DFT results

Crystal; Space group; Case; Method; Remark; Result
Ca2Ru2O7; Fd-3m; Os substituting for Ru, 1 in 8; GGA-PBEsol; doubtful: two programs disagree under PBEsol; "M_tot per cell 0.438 Bohr magnetons; maximum local spin moment 0.672 Bohr magnetons"
CaPtGa₂; -; (010)-cut slab, about 10 Å thick, with europium in place of the outermost calcium; HISS; -; calculated VBM–CBM gap 0.00 eV
K2NaNbSe4; I-42m; (001) surface, 10.9 Å film; LDA; -; E_vac − E_CBM 4.08 eV
TiPdIn; -; (10-10)-cut slab, about 8 Å thick, with magnesium in place of the outermost indium; TM; -; electron work function 3.95 eV
cubic RuPtP; F-43m; (110) slab, 3.9 Å thick film; LDA; -; electron work function 5.40 eV
tetragonal Mo₂Si; I4/mcm; neutral silicon vacancy defect (VSi), 24-atom host supercell, Si-rich regime; HSE; doubtful: it includes the strain energy of another functional's geometry; E_f 2.89 eV
monoclinic Ge₄Se₃Te; Pm; neutral selenium antisite on the tellurium site (SeTe), 32 atoms/cell; r2SCAN+rVV10; -; "mean outward NN displacement Δr around the defect -0.129 Å; maximum change in position of a host atom 0.146 Å"
monoclinic Co₆Cu; C2/m; (001) slab, 22.0 Å thick film; MACE-MPA-0 (machine-learned potential); -; surface energy 2.67 J m-2
cubic Ba₆SnGeO₂; Fm-3m; -; AM05; -; mean atomic volume 31.4 Å^3/atom
cubic Ti₂C; Fd-3m; substitutional yttrium on the titanium site (YTi), site fraction 1/32; r²SCAN; -; "lattice parameter a 8.671 Å; average distance from the impurity site to the 3 nearest atoms 2.367 Å; volumetric strain based on volume per atom 1.812 %"
orthorhombic TiAu₂Zn₂; Cmcm; (001) slab, 4.3 Å thick film; r²SCAN; -; surface energy 1.08 J m-2
monoclinic TiPd₄Au₃; C2/m; substitutional indium on the gold site (InAu) (next to 4 Au and 8 Pd), site fraction 1/12; r²SCAN; -; substitution energy E_sub -1.21 eV
tetragonal Y₂Ni₂Sn; P4/mbm; (100) slab, 10.9 Å thick film; r²SCAN; -; electron work function 2.91 eV
orthorhombic BeZn₂SSe₂; Imm2; (100) slab, 5.7 Å thick film; HLE17; -; ionization potential 7.22 eV
Lu2Te3; Fddd; -; r2SCAN+rVV10; -; mean atomic volume 32.5 Å^3/atom
L10 NiFe; -; substitutional vanadium on the nickel site, with 25% vanadium; r²SCAN; doubtful; "lattice parameter a 2.546 Å; cell length c 3.551 Å; average distance from the impurity site to the 12 nearest atoms 2.534 Å; volumetric strain based on volume per atom 3.145 %"